First-principles data

Q: What does r2SCAN give for the complex formed by a Si-on-Ga substitution and a P vacancy (SiGa–VP) in gallium monophosphide (GaP) (in the q = 0 charge state) (remark: such values missed their lab check, which had only other elements; one k-point can split like atoms by about 0.3 eV)?
A: The gallium 2p initial-state chemical shift in binding energy, referenced to the perfect lattice and averaged over the 2 atoms in the higher-valued of 2 distinct sets lying 4.0 Å from the centre of the defect is 0.10 eV, the phosphorus 2p initial-state chemical shift in binding energy, referenced to the perfect lattice and averaged over the 2 atoms in the lower-valued of 2 distinct sets lying 4.0 Å from the centre of the defect is -0.09 eV, the phosphorus 2p initial-state chemical shift in binding energy, referenced to the perfect lattice and averaged over the 2 atoms in the higher-valued of 2 distinct sets lying 4.0 Å from the centre of the defect is 0.24 eV, the initial-state P 2p BE shift vs. pristine bulk (one atom, 4.8 Å from defect center) is 0.23 eV, the initial-state Ga 2p BE shift vs. pristine bulk (one atom, 4.9 Å from defect center) is -0.22 eV and the initial-state Ga 2p BE shift vs. pristine bulk (one atom, 5.6 Å from defect center) is -0.21 eV.

Q: What does r2SCAN give for elemental silicon (Si) (space group P6_3/mmc) (hexagonal-diamond structure, in shear on (10-10) along [-12-10], other stresses relaxed)?
A: The small-strain shear modulus is 74 GPa.

Q: What does r2SCAN give for Mg on Al's site next to interstitial H in wurtzite AlN (space group P63mc) (net spin 0 μB at charge 0 and 1 μB at charge -1, in a metastable form at charge -1) (remark: one charge is never the lowest (negative U))?
A: The ΔQ (0/-1) is 1.67 amu^½ Å and the largest atom displacement on changing charge state, 0/-1 is 0.80 Å.

Task: estimate the HSE06 result for Ga on As's site near the interface of pseudomorphic In0.5Ga0.5As on InP(001) (1.0 Å into the In0.5Ga0.5As from interface 1, at a site bonded to 1 Ga + 3 In, Fermi level at the VBM of In0.5Ga0.5As, against α-Ga and grey As) (remark: one site in one model; a hybrid's energy for a metal is a doubtful reference; not checked against measurements).
Answer: formation energy of the defect with charge q = -1 2.65 eV and formation energy of the defect with charge q = -2 3.51 eV

Task: estimate the r2SCAN on r2SCAN+rVV10 geometries result for a surface Al atom (bonded to 9 Al, and to C of the adsorbate; 0.2 Å above the adsorbate-free surface's top heavy atom; one of 2 alike) beside intact adsorbed CF2 on pristine Al(111) (θ = 0.91 nm⁻²) (remark: at best metastable, as a reacted form is lower).
Answer: ground-state q_Bader(Al) 0.73 e and q_Bader(Al) with the core hole (hole charge included) -0.59 e

Task: estimate the PBEsol ΔSCF on r2SCAN+rVV10 geometries result for a C atom (bonded to 2 H, O and C) of intact adsorbed EtOH on clean β-Ga2O3(010) surface (θ = 0.73 nm⁻²) (remark: its lab check passed, but had no case like this; the surface is metastable, as it has a lower form).
Answer: EB(C 1s) (adsorbate-free surface E_vac = 0, calibrated to one experimental line) 292.57 eV

Task: estimate the r2SCAN+rVV10 result for CH3F adsorbed on bare monoclinic ZrO2(-111) (coverage 0.75 per nm², intact).
Answer: Bader net charge on the adsorbed molecule or its fragments 0.00 e and vacuum energy level shift on adsorption -0.48 eV

Q: What does PBEsol give for the band of the symmetric C-H stretch of CH3 bonded to Si (3 modes per cell) at the reacting site before the step O-SiMe3* + MoO2Cl2 → O-MoO2Cl* + SiMe3Cl (earlier: SiMe3(NMe2) binds at O-H and loses NMe2 as HNMe2) on α-cristobalite SiO2(101) with 4.9 single silanols per nm² (1.6 nm² cell) (remark: not checked against measurements)?
A: The out-of-plane IR intensity per cell is 1.6 km/mol.

Task: estimate the r2SCAN result for a Si vacancy near the interface between SiO2 and relaxed Si0.75Ge0.25(001) (1.2 Å into the Si0.75Ge0.25 from interface 1, at a site bonded to 1 Ge + 1 O + 2 Si) (remark: one site in one model; includes a wider rearrangement of the stack; the carrier is trapped on other atoms nearby; its rebonding leaves an atom further out short of a bond; the same calculation in HSE06 missed its lab check).
Answer: defect effective U parameter centered on charge state +1 1.37 eV

Task: estimate the r2SCAN ΔSCF result for a Ga atom (neighbours O at 1.85, 1.89, 1.96 and 2.24 Å; H at 1.60 Å; nearest metal Ga at 2.89 Å; 1.6 Å from the defect) at an O vacancy holding one H (charge +1; as H on metal; the missing O was bonded to 2 Ga and 1 Zn; nearest metals Ga at 1.8 Å, Zn at 2.0 Å, Ga at 3.1 Å, Ga at 3.5 Å and Zn at 3.6 Å) in amorphous gallium zinc oxide with an atomic Ga:Zn ratio of 1:1 (remark: not checked against measurements; a learned potential made the glass; without the cell's charged background, about 0.2 eV higher per unit of positive charge).
Answer: Ga 2p binding energy relative to the average for gallium in the defect-free film 0.27 eV

Q: What does ωB97M-V//ωB97X-D3(BJ) give for the gas-phase dissociative electron attachment e⁻ + SbCl3(OMe2) → SbCl2(OMe2)⁻ (as loosely held pieces) + Cl (remark: not checked against measurements; a ground state's spin is unsure)?
A: The reaction threshold energy from thermochemistry at 0 K is 1.56 eV.

Task: estimate the B3LYP-D4/C-PCM result for the first transition state in the aqueous cleavage of the Si-O bond of Si(CF3)(OH)2-OSiH3 (a cluster model of a low-k film or a silane's monolayer) by water (3 further explicit waters, in pure water, associative path; at this point: Si-O forms).
Answer: length of the Si–O bond to the leaving group 1.631 Å, magnitude of the unstable-mode frequency 119 cm^-1, Si-O distance (forming bond) 2.339 Å and angle between the forming bond and the leaving-group bond 82 °

Q: What does RPBE give for Co at the Σ5 (001) twist boundary in face-centred cubic Ir (0.74 nm² per solute atom) (remark: only its sign in r2SCAN was checked against measurements)?
A: The change in Griffith work of interfacial separation per solute atom (Rice-Wang, negative if embrittling), solute at the energetically preferred site on either fracture surface is 0.14 eV.

Task: estimate the LAK on r2SCAN geometries result for a Zn atom (bonded to 4 O; 3.31 Å from the defect) at an O vacancy (charge +2; the missing O was bonded to 2 In and 2 Zn; nearest metals Zn at 2.0 Å, In at 2.4 Å, Zn at 2.6 Å, In at 2.9 Å and Zn at 3.3 Å) in amorphous In-Zn oxide (In:Zn = 1:5) (remark: such values missed their lab check; a learned potential made the glass).
Answer: ⁶⁷Zn quadrupole coupling constant (C_Q) 18.7 MHz

Task: estimate the rev-vdW-DF2 result for the reaction 5 Ni2Al3(s) + Ni(iPr-dad)2(g) → 11 NiAl(s) + 4 AlN(s) + 8 C(s) + 8 CH4(g) (iPr-dad: 1,4-diisopropyl-1,4-diazabutadiene) (remark: this method missed its lab check, putting depositions too far uphill).
Answer: electronic reaction energy ΔEr -15.77 eV, reaction free energy at 200 °C with each gas at 1 bar -20.77 eV, reaction free energy at 300 °C with each gas at 1 bar -21.67 eV and reaction free energy at 400 °C with each gas at 1 bar -22.53 eV

Q: What does r2SCAN give for gallium on the aluminum site near the interface of a-Al2O3 on a-In3GaZn2O8 (0.5 Å into the amorphous Al2O3 from interface 1, at a site bonded to 4 O, Fermi level at the VBM of amorphous In3GaZn2O8, against α-Ga and fcc Al) (remark: one site in one model; not checked against measurements)?
A: The formation energy of the defect with charge q = 0 is 2.97 eV.

Q: What does HSE06 ΔSCF on r2SCAN+rVV10 geometries give for a surface O atom (bonded to H and 2 Ti; level with the adsorbate-free surface's top heavy atom) beside the adsorbed product of the step H2 → H* + H* (H2 dissociates at a bond to H) on bare r-TiO2(110) (rutile phase) (θ = 0.87 nm⁻²) (remark: the product may have lower forms)?
A: The EB(O 1s) (adsorbate-free surface E_vac = 0, calibrated to one experimental line) is 537.32 eV and the O 1s core-level shift with respect to the substrate line is 1.17 eV.

Q: What does HSE06+D3(BJ) give for interstitial hydrogen close to the interface of a-HfO2 on 1L WSe2 (0.4 Å into the monolayer WSe2 from interface 2, bonded to 1 O at charge +1, bonded to 1 Hf at charge -1, Fermi level at the VBM of monolayer WSe2, against H2 molecules) (remark: one site in one model; its depth differs with its charge; not checked against measurements)?
A: The formation energy of the defect with charge q = +1 is -1.59 eV.

Q: What does HSE06 (partly with r2SCAN force constants) + T-matrix and Boltzmann transport give for a Mg interstitial (Mg_i) in indium monoarsenide (InAs) (N_defect = 1e20 cm^-3, charge state +2, free-carrier scattering omitted) (remark: the same calculation in r2SCAN missed its lab check on dopants that give free carriers; the defect's scattering is probably a little low)?
A: The average rate of phonon scattering by defects at 0.5 THz is 0.030 ns⁻¹, the average rate of phonon scattering by defects at 1 THz is 1.2 ns⁻¹, the average rate of phonon scattering by defects at 1.5 THz is 31 ns⁻¹ and the average rate of phonon scattering by defects at 2 THz is 76 ns⁻¹.

Q: What does PBE0-D3(BJ)/SMD//B3LYP-D4 give for the oxidative attack of peracetic acid on the Si–Ge bond of SiF3–Ge(GeH3)3 (a cluster mimicking SiGe) in aqueous medium (microsolvated by 3 additional H2O, c(etchant) = 1 mol/L, oxidation in multiple steps) (remark: this method missed its lab check; the change with temperature is unreliable; ωB97M-V's barriers for Ge and SiGe are far above those from measured etch rates)?
A: The log10(k_Eyring/s⁻¹) per bond at 80 °C with 1 mol/L etchant is 2.8.

Q: What does DD-PBE0 on HSE06 geometries give for Zr on Hf's site next to interstitial Cu in monoclinic HfO2 (space group P21/c) (charge +2, spin 1/2, about C1 symmetry, nucleus: Hf with 7 O at 2.04 to 2.23 Å and 1 Cu at 2.55 Å, 2.55 Å from the atom with the most spin, the lower in isotropic coupling's size of 2 such)?
A: The net spin within the atom's Voronoi cell is -0.005 electrons.

Task: estimate the LC-ωPBE-D3(BJ)/SMD//B3LYP-D4 result for the aqueous cleavage of the Si-O bond of Si(NH2)2(OH)-OSiH3 (a cluster model of silicon oxynitride) by HF with HCl (3 further explicit waters, etchant at 1 mol/L, its parts already together, associative path) (remark: this method missed its lab check; in ωB97M-V/SMD it lies below a neighboring minimum, so is no barrier from that side).
Answer: Gibbs free energy change from the isolated reactants to the second transition state (hydrogen transfer) at 25 °C -45.8 kJ/mol, ΔG(TS5) vs. separated reactants (H transfer, 25 °C) -92.6 kJ/mol and relative Gibbs energy of transition state 6 (separated reactants = 0), H transfer, 25 °C -82.5 kJ/mol

Q: What does harmonic transition-state theory on RPBE//rev-vdW-DF2 give for CH3NH* → CH3N* + H* on θ-CuAl2(101) (Al/Cu-terminated)?
A: The log10(k1/s⁻¹), forward step, T = 200 °C is 0.2, the log10(k1/s⁻¹), forward step, T = 300 °C is 2.5, the log10(k1/s⁻¹), forward step, T = 400 °C is 4.1 and the log₁₀(k_−1/s⁻¹), reverse step, per site with θ = 1 for each reacting adsorbate, T = 300 °C is 2.2.

Task: estimate the r2SCAN+rVV10 result for rock-salt ZnO with 8.33% Al substitution and 4.17% compensating cation vacancies (both per cation site) (σ = 0, single SQS configuration, Zn42Al4O48).
Answer: lattice parameter a 4.229 Å